Calculations on a neutral interstitial O atom (O_i) in ordered BiSbSe1.5Te1.5 (space group Cm) (30-atom cell) with PBE+D3(BJ) yield a maximum host-atom displacement of 0.521 angstrom.
With DFT-PBEsol, we obtain for neutral interstitial C (C_i) in eta-W3Mn3C (28-atom cell) a maximum host-atom displacement of 0.503 angstrom.
With DFT-PBE, we obtain for a neutral C vacancy (V_C) (site 2 of 3) in silicon carbide (space group Imm2) (30-atom cell) a maximum host-atom displacement of 0.334 angstrom.
Calculations on neutral interstitial Te (Te_i) in ordered MoSe1.5Te0.5 (space group P3m1) (24-atom cell) with PBE+D3(BJ) yield a maximum host-atom displacement of 2.824 angstrom.
Calculations on a neutral O interstitial in LiZnNbO4 (space group P4122) (28-atom cell) with DFT-PBEsol yield a maximum host-atom displacement of 0.761 angstrom.
With DFT-PBEsol, we obtain for a neutral interstitial N atom (N_i) in niobium(IV) carbide (space group I4/mmm) (under +1.6% of biaxial strain in the (001) plane, 32-atom cell) a maximum host-atom displacement of 0.236 angstrom.
Calculations on a neutral interstitial Li atom (Li_i) in ordered Si0.5Ge0.5 (space group Cmc21) (under +2.4% of biaxial strain in the (10-10) plane, 32-atom cell) with DFT-PBEsol yield a maximum host-atom displacement of 0.065 angstrom.
With DFT-r2SCAN, we obtain for a neutral interstitial H atom (H_i) in A15 Ti3Sb (32-atom cell) a maximum host-atom displacement of 0.044 angstrom.
With DFT-PBE, we obtain for a neutral Sn interstitial in SnGe2Si3N8 (space group Pm) (42-atom cell) a maximum host-atom displacement of 2.387 angstrom.
With DFT-PBEsol, we obtain for a neutral interstitial Cu atom (Cu_i) in hexagonal cadmium telluride (36-atom cell) a maximum host-atom displacement of 0.076 angstrom.
With DFT-PBEsol, we obtain for a neutral Ni interstitial in Cs2NiO2 (space group I4/mmm) (25-atom cell) a maximum host-atom displacement of 0.820 angstrom.
With DFT-PBE, we obtain for a neutral N interstitial in InGaAlN3 (space group P3m1) (36-atom cell) a maximum host-atom displacement of 0.674 angstrom.
Calculations on a neutral Au interstitial in L12 PdAu3 (space group Pm-3m) (32-atom cell) with DFT-PBE yield a maximum host-atom displacement of 0.499 angstrom.
Calculations on neutral interstitial Sb (Sb_i) in antimony tritelluride (space group Pnma) (40-atom cell) with PBE+D3(BJ) yield a maximum host-atom displacement of 0.603 angstrom.
Calculations on neutral interstitial Na (Na_i) in sodium bromide (space group R-3m) (under +1.5% of biaxial strain in the (111) plane, 32-atom cell) with DFT-PBE yield a maximum host-atom displacement of 0.519 angstrom.
Calculations on a neutral interstitial O atom (O_i) in MnP-type platinum silicide (32-atom cell) with DFT-PBEsol yield a maximum host-atom displacement of 0.756 angstrom.